According to PW91, substitutional silver on the zinc site (AgZn) (site 1 of 2) in rhombohedral Zn<sub>2</sub>HfSnO<sub>6</sub> in R3, rhombohedral (25% Ag doping) has a net spin magnetic moment per cell of 1 μB and a maximum site-projected spin moment of 0.343 μB. At the PBE+D3(BJ) level, substitutional phosphorus on the selenium site (PSe) (next to 3 Ga) in trigonal InGa<sub>3</sub>Te<sub>2</sub>Se<sub>2</sub> in P3m1, trigonal (substituted fraction x = 1/8) (remark: doubtful) shows a net spin magnetic moment per cell of 0.201 μB and a maximum site-projected spin moment of 0.022 μB. According to LDA, substitutional phosphorus on the selenium site (PSe) in monoclinic silicon diselenide in C2/c, monoclinic (substituted fraction x = 1/24) has a net spin magnetic moment per cell of 1 μB and a maximum site-projected spin moment of 0.639 μB. At the PBEsol level, a neutral cadmium-site vacancy (VCd) in trigonal cadmium telluride in P3m1, trigonal (36-atom simulation cell) (remark: doubtful) shows a net spin magnetic moment per cell of 0.452 μB and a maximum site-projected spin moment of 0.037 μB. At the RPBE level, In substituting for Zn (site 2 of 4) in Zn3S2Se in R3 (1 in 12) (remark: doubtful: the moment doesn't fit the electron count, so bands are partly filled on this k-mesh) shows a net spin magnetic moment per cell of 0.778 μB and a maximum site-projected spin moment of 0.157 μB. According to PBE, a neutral zinc-site vacancy (VZn) (site 1 of 4) in rhombohedral MgZn<sub>4</sub>O<sub>5</sub> in R3m, rhombohedral (30-atom simulation cell) has a net spin magnetic moment per cell of 1.901 μB and a maximum site-projected spin moment of 0.322 μB. At the r2SCAN+rVV10 level, substitutional vanadium on the zirconium site in tetragonal zirconia (substituted fraction x = 1/8) shows a net spin magnetic moment per cell of 1 μB and a maximum site-projected spin moment of 0.971 μB. According to PBEsol, a neutral hafnium-site vacancy (VHf) in cubic Hf<sub>3</sub>TiO<sub>8</sub> in P-43m, cubic (24-atom simulation cell) has a net spin magnetic moment per cell of 4 μB and a maximum site-projected spin moment of 0.460 μB. At the WC level, a neutral strontium-on-lanthanum antisite defect (SrLa) in tetragonal strontium lanthanum gallate in I4mm, tetragonal (35-atom simulation cell) (remark: doubtful) shows a net spin magnetic moment per cell of 0.371 μB and a maximum site-projected spin moment of 0.024 μB. At the LDA level, Cl substituting for O (site 2 of 4) in HfZrTi2O8 in Cmm2 (1 in 16) shows a net spin magnetic moment per cell of 0.930 μB and a maximum site-projected spin moment of 0.256 μB. At the PBEsol level, substitutional silver on the zinc site (AgZn) in trigonal zinc silicon nitride in P3m1, trigonal (25% Ag doping) (remark: doubtful) shows a net spin magnetic moment per cell of 0.127 μB and a maximum site-projected spin moment of 0.022 μB. According to WC, a neutral oxygen-site vacancy (VO) (next to 2 As and 1 Ni) in tetragonal NiAs<sub>2</sub>O<sub>4</sub> in P4<sub>2</sub>/mbc, tetragonal (28-atom simulation cell) has a net spin magnetic moment per cell of 8 μB and a maximum site-projected spin moment of 1.576 μB. According to PBEsol, substitutional lithium on the nickel site (LiNi) in hexagonal rubidium nickel chloride in P6<sub>3</sub>/mmc, hexagonal (substituted fraction x = 1/6) has a net spin magnetic moment per cell of 9 μB and a maximum site-projected spin moment of 1.264 μB. At the PBEsol level, a neutral nitrogen-site vacancy (VN) (next to 2 Ge and 1 Si) in rhombohedral Ge<sub>3</sub>Si<sub>3</sub>N<sub>8</sub> in R3, rhombohedral (28-atom simulation cell) (remark: doubtful: the moment doesn't fit the electron count, so bands are partly filled on this k-mesh) shows a net spin magnetic moment per cell of 0.854 μB and a maximum site-projected spin moment of 0.156 μB. According to PBE+D3, a neutral magnesium-site vacancy (VMg) in rutile magnesium fluoride (+1.5% biaxial strain in the (001) plane, 24-atom supercell) has a net spin magnetic moment per cell of 2 μB and a maximum site-projected spin moment of 0.292 μB. According to PBE, a neutral Al vacancy defect (6-fold site) in InGaAl2O6 in Cm, #8 (30-atom cell) has a net spin magnetic moment per cell of 3 μB and a maximum site-projected spin moment of 0.664 μB. According to LDA, substitutional silver on the magnesium site (AgMg) (site 2 of 2) in trigonal Mg<sub>4</sub>GeSnO<sub>8</sub> in P3m1, trigonal (substituted fraction x = 1/8) has a net spin magnetic moment per cell of 1 μB and a maximum site-projected spin moment of 0.469 μB. According to PBEsol, substitutional manganese on the iron site (MnFe) in α′-FeCo (substituted fraction x = 1/16) has a net spin magnetic moment per cell of 71.53 μB and a maximum site-projected spin moment of 3.009 μB. At the PBEsol level, a neutral potassium-site vacancy (VK) (site 1 of 3) in tetragonal K<sub>3</sub>TaNb<sub>2</sub>O<sub>9</sub> in P4mm, tetragonal (30-atom simulation cell) (remark: doubtful) shows a net spin magnetic moment per cell of 0.387 μB and a maximum site-projected spin moment of 0.025 μB. According to PBEsol, B substituting for Si in GeSi2O6 in C2 (1 in 8) has a net spin magnetic moment per cell of 1 μB and a maximum site-projected spin moment of 0.155 μB. According to AM05, O substituting for F (next to 3 Sn and 1 Sr) in SrSnF4 in R-3m (1 in 16) has a net spin magnetic moment per cell of 1 μB and a maximum site-projected spin moment of 0.201 μB. According to PBEsol, Tl substituting for Mg in K2MgZnF6 in Fm-3m (14.3% Tl) has a net spin magnetic moment per cell of 1 μB and a maximum site-projected spin moment of 0.181 μB. At the PBE level, substitutional gallium on the silicon site (GaSi) in monoclinic SnSiS<sub>2</sub>Se<sub>2</sub> in C2, monoclinic (1-in-5 doping, with +3% equibiaxial strain parallel to (001), a {110} plane of the underlying tetragonal lattice) (remark: doubtful: the moment doesn't fit the electron count, so bands are partly filled on this k-mesh) shows a net spin magnetic moment per cell of 0.741 μB and a maximum site-projected spin moment of 0.207 μB. At the HSE03 level, a neutral aluminum-site vacancy (VAl) (site 1 of 3) in trigonal Ga<sub>3</sub>Al<sub>3</sub>PSb<sub>5</sub> in P3m1, trigonal (36-atom simulation cell) (remark: doubtful) shows a net spin magnetic moment per cell of 0.001 μB and a maximum site-projected spin moment of 0.000 μB.